Calculated properties

Calculations on chalcopyrite ZnGeP2 (I-42d) (+1.12% shear strain between [100] and [001]) with PBEsol+D3(BJ) yield a calculated minimum direct band gap of 1.272 eV. When unstrained ZnGeP2 (chalcopyrite, I-42d) is measured, the smallest direct gap is 2.37 eV (298 K).

With HSE06 hybrid DFT, we obtain for BeMgSi₂As₄ (I4̄, No. 82) a calculated band gap E_g of 1.79 eV.

With PET-OMAD-S (machine-learned potential), we obtain for Ni₂TaMg (P4/mmm, No. 123) an elastic stiffness c44 of 55.91 GPa, a Poisson's ratio (Voigt–Reuss–Hill average) of 0.295, a longitudinal wave velocity of the polycrystalline aggregate of 4.300 km s⁻¹, a S-wave velocity of the polycrystalline material of 2.317 km s⁻¹ and a Debye temperature from elastic wave velocities of 315.8 K.

Calculations on ordered NbAs₀.₂₅P₀.₇₅ (C2, No. 5) with PET-OMAD-S (machine-learned potential) yield a bulk modulus of 173 GPa.